DFT results

Calculations on an O atom (of a hydroxyl; neighbours Zn at 2.07 Å (which has 5 O), Zn at 2.09 Å (5 O), In at 2.26 Å (7 O); H at 0.988 Å; 0.99 Å from the defect) at interstitial H (charge +1; as a hydroxyl; nearest metals Zn at 2.2 Å, Zn at 2.4 Å, Zn at 2.7 Å, In at 2.7 Å and In at 2.9 Å) in glassy InGaZnO₄ (spectral broadening 1 eV, measured ZnO peak used as the energy calibration standard) with LAK with a full core hole on r2SCAN geometries (remark: such values missed their lab check; a learned potential made the glass) yield a X-ray absorption onset E_onset at the O K edge (0.25 Mb criterion) of 533.98 eV, a centroid energy of the O K-edge absorption spectrum between 528 and 548 eV of 539.76 eV, an O K-edge XAS peak position (1st of 2 peaks) of 536.0 eV and a hν at the 2nd of 2 O K-edge absorption maxima of 538.6 eV.